Calculated properties

[HSE06 hybrid DFT] In3AlAs4 (Pm, #6): calculated VBM–CBM gap = 0.95 eV
[DFT (PBEsol)] NbPdGe (I4mm, #107): near-Fermi-level density of states (DOS, window half-width ≈ 0.2 eV) = 0.738 states/eV per atom, average Fermi velocity = 3.225 10⁵ m/s, Voigt–Reuss–Hill shear modulus = 45.13 GPa, isotropic Young's modulus in the Voigt–Reuss–Hill (VRH) scheme = 125.2 GPa, c11 = 235.7 GPa, c12 = 164.0 GPa
[r2SCAN+rVV10] HfZrNbTe6 (P3m1, #156): cell volume per atom = 29.5 Å3/atom
[DFT (PBEsol)] MgS (P42/mnm, #136), +2% isotropic strain within the (110) plane: calculated lowest direct bandgap = 3.107 eV
[r2SCAN meta-GGA] Y10PN (P2/m, #10): wavenumber of the lowest-lying optical phonon at the Brillouin zone centre (negative if imaginary) = 31.26 cm^-1
[DFT-LDA] Be3CdTe4 (Cm, #8): cell volume per atom = 24.1 Å3/atom
[DFT (PBEsol)] Ti2TaCu3 (Pmmm, #47): cell volume per atom = 14.0 Å3/atom
[WC] TaAu (Cmme, #67): near-Fermi-level density of states (DOS, window half-width ≈ 0.2 eV) = 0.745 states/eV per atom, average Fermi velocity = 4.759 10⁵ m/s
[SCAN] Nb3Au (Pm-3n, #223) (remark: doubtful: it includes the strain energy of another functional's geometry): E_f = -0.24 eV/atom
[BEEF-vdW] K2CoO2F (P-3m1): effective mass of electrons = 4.21 m_0
[mBEEF] ErInCu4 (F-43m, #216): near-Fermi-level density of states (DOS, window half-width ≈ 0.2 eV) = 1.055 states/eV per atom, spin polarisation near the Fermi level = -86.39 %, max. atomic spin moment ms = 2.620 μ_B
[PBEsol+D3] Se2Cl (C2/m, #12) (remark: doubtful: it includes the strain energy of another functional's geometry): E_f = -0.18 eV/atom
[r2SCAN meta-GGA] ZrVAg (P4/nmm, #129): cell volume per atom = 17.8 Å3/atom
[r2SCAN meta-GGA] BeZnTe2 (Pmn21, #31): theoretical density = 5.368 g/cm3, mean nearest-neighbour distance = 2.493 angstrom, a = 4.157 angstrom, b-axis length = 8.341 angstrom, unit-cell parameter c = 5.882 angstrom, minimum nearest-neighbour distance for Zn = 2.618 angstrom
[MACE-MPA-0 (machine-learned potential)] LaAlSeS (Pm, #6): wavenumber of the lowest-lying optical phonon at the Brillouin zone centre (negative if imaginary) = 98.78 cm^-1
[DFT-LDA] CdHgZn2Te4 (I-4, #82): effective mass of electrons = 0.05 m_0
[DFT (PBEsol)] KLaSeTe (R3m, #160): cell volume per atom = 34.4 Å3/atom
[HSE06 hybrid DFT] BaCd3O4 (Cmmm, #65): calculated VBM–CBM gap = 0.91 eV
[RPA@r2SCAN] CaAuSi (P-6m2, #187): E_f = -0.58 eV/atom
[r2SCAN meta-GGA] MgGa4O7 (C2/c, #15), at 6 GPa: wavenumber of the lowest-lying optical phonon at the Brillouin zone centre (negative if imaginary) = 60.89 cm^-1, direction-averaged optical dielectric constant = 3.210, static refractive index n(0) averaged over directions = 1.792
[r2SCAN meta-GGA] 2H-YCuO2, at 5 GPa (remark: without LO-TO splitting): highest optical phonon frequency at Γ = 769 cm^-1
[r2SCAN meta-GGA] ZrNiCuSi2 (I-4m2): E_f = -0.70 eV/atom
[vdW-DF-cx] SrCaNI (P-3m1, #164), -1.5% isotropic strain within the (0001) plane: strain energy = 4.375 meV per atom, average in-plane stress (tensile positive) = -1.914 GPa
[r2SCAN meta-GGA] Ti2Ta (Cmcm, #63): near-Fermi-level density of states (DOS, window half-width ≈ 0.2 eV) = 1.159 states/eV per atom